DD-r²SCAN run on monoclinic Ga2O3, C_i, global-minimum configuration found for each charge state (remark: not checked against measurements) finished: transition level ε(4+/2+) measured from the VBM = 2.92 eV, ∂(ε(+4/+2) − E_VBM)/∂P = -8 meV/GPa, d[E_C − ε(+4/+2)]/dP = 53 meV/GPa
DD-r²SCAN run on Ga1 N1, Sb_N, total spin moment of 1 μB in the +3 charge state and 2 μB in the +2 charge state (remark: the spin is unsure) finished: transition level ε(3+/2+) measured from the VBM = 0.30 eV, transition level ε(3+/2+) measured down from the CBM = 3.39 eV
HSE06 run on O1 Zn1, V_Zn-Cu_Zn pair, global-minimum configuration found for each charge state (remark: not checked against measurements) finished: transition level ε(0/-) measured from the VBM = 0.80 eV, ∂(ε(0/-1) − E_VBM)/∂P = -12 meV/GPa, d[E_C − ε(0/-1)]/dP = 28 meV/GPa
HISS run on alpha-quartz SiO2 (space group P3221), Re on Si's site, net spin 4 μB at charge -1 and 3 μB at charge -2, in a metastable form at charge -1 (remark: this method missed its lab check) finished: transition level ε(-/2-) measured from the VBM = 7.10 eV, transition level ε(-/2-) measured down from the CBM = 1.87 eV
rev-vdW-DF2 run on Fe substituting for Mo adjacent to V_S in free-standing monolayer 2H-MoS2 (remark: its spin or shape changed in this method; such values missed their lab check) finished: transition level ε(+/0) measured from the VBM = 0.14 eV, transition level ε(+/0) measured down from the CBM = 1.59 eV, vacuum-referenced (+1/0) charge transition level = -6.02 eV
DD-r²SCAN run on beta-Si3N4, P_N, N site in a shell of 3 Si, mean radius 1.73 Å, charge states +2 and +1 with net moments of 0 μB and 1 μB respectively (remark: one charge is never the lowest (negative U)) finished: transition level ε(2+/+) measured from the VBM = 2.06 eV, transition level ε(2+/+) measured down from the CBM = 4.89 eV
DD-RSH-CAM run on monoclinic HfO2 (space group P21/c), Sr on Hf's site finished: transition level ε(2+/+) measured from the VBM = 0.66 eV, transition level ε(2+/+) measured down from the CBM = 6.12 eV, transition level ε(+/0) measured from the VBM = 1.38 eV, transition level ε(+/0) measured down from the CBM = 5.40 eV, transition level ε(0/2-) measured from the VBM = 1.95 eV, transition level ε(0/2-) measured down from the CBM = 4.84 eV
DD-r²SCAN run on rutile GeO2 (space group P42/mnm), F on O's site next to a vacancy of Ge, in its lowest form at each charge (remark: not checked against measurements) finished: transition level ε(2-/3-) measured from the VBM = 2.52 eV, ∂(ε(-2/-3) − E_VBM)/∂P = 9 meV/GPa, d[E_C − ε(-2/-3)]/dP = 43 meV/GPa
DD-RSH-CAM run on ceria (CeO2), N_O (remark: r2SCAN misplaces the host's 4f levels; an unsure finite-size correction; this method missed its lab check) finished: transition level ε(5+/4+) measured from the VBM = 1.79 eV, transition level ε(5+/4+) measured down from the CBM = 3.34 eV
r²SCAN with HSE06 band edges run on HfZrO4 (space group P-1), Pb on Zr's site, an ordered alloy (remark: spin-orbit coupling matters here, and is left out; the host's gap may be too narrow; the carriers probably lie mostly on the host's atoms) finished: transition level ε(0/2-) measured from the VBM = 3.06 eV, transition level ε(0/2-) measured down from the CBM = 2.32 eV
r²SCAN+rVV10+SOC run on Cl on an outer site of N in free-standing monolayer MoSi2N4 (remark: an unsure charge correction; such values missed their lab check) finished: transition level ε(2+/0) measured from the VBM = -0.46 eV, transition level ε(2+/0) measured down from the CBM = 2.36 eV, vacuum-referenced (+2/0) charge transition level = -5.93 eV, transition level ε(-/2-) measured from the VBM = 2.39 eV, transition level ε(-/2-) measured down from the CBM = -0.49 eV, vacuum-referenced (-1/-2) charge transition level = -3.08 eV
DD-RSH-CAM run on ζ-Nb2O5, P_i (remark: a lower state may be missing; this method missed its lab check) finished: transition level ε(4+/2+) measured from the VBM = 4.38 eV, transition level ε(4+/2+) measured down from the CBM = 0.59 eV, transition level ε(2+/+) measured from the VBM = 4.39 eV, transition level ε(2+/+) measured down from the CBM = 0.58 eV
r²SCAN+rVV10 on r²SCAN geometries run on additional magnesium atom in the amorphous Si2N2O matrix, mean over the most stable site of each cell (remark: not checked against measurements; a learned potential made the glass; the guest binds to a flaw of the glass in some cells) finished: transition level ε(2+/0) measured from the VBM = 1.38 eV
r²SCAN run on beta-SiC, C_i, global-minimum configuration found for each charge state (remark: not checked against measurements) finished: transition level ε(2+/+) measured from the VBM = 0.67 eV, ∂(ε(+2/+1) − E_VBM)/∂P = 4 meV/GPa, d[E_C − ε(+2/+1)]/dP = -7 meV/GPa
dielectric-dependent range-separated hybrid r²SCAN run on substrate-free 1L-InSe with one adsorbed Al atom (remark: the defect holds the carrier little better than the perfect sheet does; a charge is only barely stable; such values missed their lab check) finished: transition level ε(2+/+) measured from the VBM = 0.31 eV, transition level ε(2+/+) measured down from the CBM = 2.87 eV, vacuum-referenced (+2/+1) charge transition level = -6.64 eV
r²SCAN with HSE06 band edges run on YAl3N4 (space group Cm), Cr on Y's site, an ordered alloy (remark: less sure for a partly filled d or f shell; a charge may not be stable; an unsure finite-size correction; the carriers may be the host's own; the host's gap may be too narrow; this method missed its lab check) finished: transition level ε(3+/2+) measured from the VBM = 0.20 eV, transition level ε(3+/2+) measured down from the CBM = 3.51 eV